{"compound": "hexagonal ZnS", "space_group": "P63mc", "system": "uniaxial strain ε = +2.25% along [1-100]", "method": "PET-MAD-S 1.6 (machine-learned potential)", "energy relative to the unstrained structure [meV atom⁻¹]": 2.832, "axial stress under uniaxial loading (tensile positive) [GPa]": 2.110}
{"compound": "tetragonal Mn2FeAl3", "space_group": "P4/mmm", "system": "(001) plane strained biaxially by +2%, remaining dimensions unchanged", "method": "DFT (PBEsol)", "remark": "doubtful", "energy relative to the unstrained structure [meV atom⁻¹]": 10.71}
{"compound": "tetragonal Ba2IrO4", "space_group": "I4/mmm", "system": "-0.8% isotropic strain within the (100) plane", "method": "PET-MAD-S 1.6 (machine-learned potential)", "energy relative to the unstrained structure [meV atom⁻¹]": 1.043, "direction-averaged in-plane stress σ_ip (positive for tension) [GPa]": -1.349}
{"compound": "monoclinic Hf4TeSe3", "space_group": "C2", "system": "-0.8% isotropic strain within the (010) plane", "method": "DFT (r2SCAN)", "energy relative to the unstrained structure [meV atom⁻¹]": 1.966, "direction-averaged in-plane stress σ_ip (positive for tension) [GPa]": -1.951}
{"compound": "Sc3UCo6Ge2", "space_group": "P3m1", "system": "+3% biaxial strain in the (0001) plane", "method": "PET-OMat-S (machine-learned potential)", "energy relative to the unstrained structure [meV atom⁻¹]": 18.30, "direction-averaged in-plane stress σ_ip (positive for tension) [GPa]": 6.578}
{"compound": "YAlO2S", "space_group": "P4mm", "system": "-3.6% biaxial strain in the (001) plane", "method": "SevenNet-l3i5 (machine-learned potential)", "energy relative to the unstrained structure [meV atom⁻¹]": 36.98, "direction-averaged in-plane stress σ_ip (positive for tension) [GPa]": -11.66}
{"compound": "Pd4Ag", "space_group": "R-3m", "system": "+2% uniaxial strain along [11-20], other dimensions held", "method": "EAM (force field)", "energy relative to the unstrained structure [meV atom⁻¹]": 4.163, "axial stress under uniaxial loading (tensile positive) [GPa]": 4.187}
{"compound": "Zn4SSe3", "space_group": "Amm2", "system": "-0.5% uniaxial strain along [010]", "method": "PET-OMat-S (machine-learned potential)", "energy relative to the unstrained structure [meV atom⁻¹]": 0.127, "axial stress under uniaxial loading (tensile positive) [GPa]": -0.378}
{"compound": "hexagonal Pb3Si3N8", "space_group": "P-6", "system": "+1.6% isotropic strain within the (0001) plane", "method": "DFT (r2SCAN)", "energy relative to the unstrained structure [meV atom⁻¹]": 4.819, "direction-averaged in-plane stress σ_ip (positive for tension) [GPa]": 3.754}
{"compound": "trigonal Zr2TiS4Se2", "space_group": "P3m1", "system": "uniaxial strain ε = +1% along [11-20]", "method": "SevenNet-l3i5+D3(BJ) (machine-learned potential)", "energy relative to the unstrained structure [meV atom⁻¹]": 0.665, "axial stress under uniaxial loading (tensile positive) [GPa]": 0.980}
{"compound": "Cd7ZnSeTe7", "space_group": "R3m", "system": "+1% biaxial strain in the (0001) plane", "method": "MACE-MPA-0 (machine-learned potential)", "energy relative to the unstrained structure [meV atom⁻¹]": 1.414, "direction-averaged in-plane stress σ_ip (positive for tension) [GPa]": 0.639}
{"compound": "tetragonal Co5Al4", "space_group": "I4/mmm", "system": "(001) plane strained biaxially by -4.5%, remaining dimensions unchanged", "method": "DFT (PBEsol)", "energy relative to the unstrained structure [meV atom⁻¹]": 62.59, "direction-averaged in-plane stress σ_ip (positive for tension) [GPa]": -21.05}
{"compound": "cubic Si", "space_group": "Ia-3", "system": "ε = +3% along [110], all other strain components zero", "method": "PET-OMAD-S (machine-learned potential)", "energy relative to the unstrained structure [meV atom⁻¹]": 6.679, "axial stress under uniaxial loading (tensile positive) [GPa]": 3.943}
{"compound": "triclinic C6H14AgN4O12", "space_group": "P-1", "system": "(001) plane strained biaxially by +2%, remaining dimensions unchanged", "method": "rVV10", "energy relative to the unstrained structure [meV atom⁻¹]": 1.398, "direction-averaged in-plane stress σ_ip (positive for tension) [GPa]": 1.125}
{"compound": "orthorhombic GeSi2O6", "space_group": "C222", "system": "-1.6% isotropic strain within the (001) plane", "method": "DFT (PBEsol)", "energy relative to the unstrained structure [meV atom⁻¹]": 2.757, "direction-averaged in-plane stress σ_ip (positive for tension) [GPa]": -1.735}
{"compound": "triclinic CaGe2O5", "space_group": "P-1", "system": "-2.25% isotropic strain within the (001) plane", "method": "DFT (r2SCAN)", "energy relative to the unstrained structure [meV atom⁻¹]": 10.90, "direction-averaged in-plane stress σ_ip (positive for tension) [GPa]": -6.603}
{"compound": "CuAgBiF8", "space_group": "Cm", "system": "-0.75% uniaxial strain along [100]", "method": "SevenNet-l3i5 (machine-learned potential)", "energy relative to the unstrained structure [meV atom⁻¹]": 0.055, "axial stress under uniaxial loading (tensile positive) [GPa]": -0.141}
{"compound": "Cu3N", "space_group": "Pm-3m", "system": "-0.8% biaxial strain in the (110) plane", "method": "DFT (r2SCAN)", "energy relative to the unstrained structure [meV atom⁻¹]": 0.953, "direction-averaged in-plane stress σ_ip (positive for tension) [GPa]": -1.419}
{"compound": "trigonal Co2Ga3", "space_group": "P-3m1", "system": "uniaxial strain ε = +1% along [0001]", "method": "SevenNet-0 (machine-learned potential)", "energy relative to the unstrained structure [meV atom⁻¹]": 0.804, "axial stress under uniaxial loading (tensile positive) [GPa]": 1.840}
{"compound": "tetragonal HfCo4Ge6", "space_group": "I-42m", "system": "uniaxial strain ε = +0.5% along [110]", "method": "MACE-MPA-0 (machine-learned potential)", "energy relative to the unstrained structure [meV atom⁻¹]": 0.126, "axial stress under uniaxial loading (tensile positive) [GPa]": 0.582}
{"compound": "tetragonal TiNbN2", "space_group": "P4/mmm", "system": "-0.8% isotropic strain within the (001) plane", "method": "vdW-DF-cx", "remark": "doubtful", "energy relative to the unstrained structure [meV atom⁻¹]": 3.237}
{"compound": "triclinic C8H20Cu2I2N4S4", "space_group": "P-1", "system": "+0.75% isotropic strain within the (010) plane", "method": "rVV10", "remark": "doubtful: the cell isn't fully relaxed", "energy relative to the unstrained structure [meV atom⁻¹]": 0.149, "direction-averaged in-plane stress σ_ip (positive for tension) [GPa]": 0.116}
{"compound": "alpha-TeO2", "space_group": "P41212", "system": "+1% biaxial strain in the (001) plane", "method": "PET-OMat-S (machine-learned potential)", "energy relative to the unstrained structure [meV atom⁻¹]": 0.632, "direction-averaged in-plane stress σ_ip (positive for tension) [GPa]": 0.630}
{"compound": "rhombohedral TaTiAl10", "space_group": "R-3", "system": "-1.5% isotropic strain within the (11-20) plane", "method": "MACE-MPA-0 (machine-learned potential)", "energy relative to the unstrained structure [meV atom⁻¹]": 5.365, "direction-averaged in-plane stress σ_ip (positive for tension) [GPa]": -3.750}
{"compound": "orthorhombic Mn3Co4Al", "space_group": "Cmmm", "system": "+2.25% isotropic strain within the (001) plane", "method": "MACE-MPA-0 (machine-learned potential)", "energy relative to the unstrained structure [meV atom⁻¹]": 10.07, "direction-averaged in-plane stress σ_ip (positive for tension) [GPa]": 6.039}
{"compound": "tetragonal Rh8Ge", "space_group": "I4/mmm", "system": "-1.5% isotropic strain within the (110) plane", "method": "DFT (r2SCAN)", "remark": "doubtful", "energy relative to the unstrained structure [meV atom⁻¹]": 4.890}
{"compound": "rhombohedral CrRuIrGa", "space_group": "R3m", "system": "uniaxial strain ε = -1% along [1-100]", "method": "PET-OMat-S (machine-learned potential)", "energy relative to the unstrained structure [meV atom⁻¹]": 1.351, "axial stress under uniaxial loading (tensile positive) [GPa]": -3.121}
{"compound": "tetragonal Pb2SeS", "space_group": "P4/mmm", "system": "-0.75% isotropic strain within the (001) plane", "method": "DFT (LDA)", "energy relative to the unstrained structure [meV atom⁻¹]": 1.587, "direction-averaged in-plane stress σ_ip (positive for tension) [GPa]": -1.294}
{"compound": "orthorhombic MgRuIn", "space_group": "Amm2", "system": "-3.6% isotropic strain within the (001) plane", "method": "DFT (PBEsol)", "energy relative to the unstrained structure [meV atom⁻¹]": 34.02, "direction-averaged in-plane stress σ_ip (positive for tension) [GPa]": -9.268}
{"compound": "hexagonal WO3", "space_group": "P6/mmm", "system": "shear strain of +1.12% between the [1-100] and [0001] directions", "method": "DFT (r2SCAN)", "energy relative to the unstrained structure [meV atom⁻¹]": 0.366, "tangential stress [GPa]": 0.712}
{"compound": "orthorhombic WSi2", "space_group": "Pnma", "system": "+0.8% isotropic strain within the (001) plane", "method": "PET-OMat-S (machine-learned potential)", "energy relative to the unstrained structure [meV atom⁻¹]": 2.270, "direction-averaged in-plane stress σ_ip (positive for tension) [GPa]": 3.111}
{"compound": "monoclinic Rh2Pt4In7Sn", "space_group": "Pm", "system": "uniaxial strain ε = -0.8% along [100]", "method": "PET-MAD-S 1.6 (machine-learned potential)", "energy relative to the unstrained structure [meV atom⁻¹]": 0.248, "axial stress under uniaxial loading (tensile positive) [GPa]": -0.504}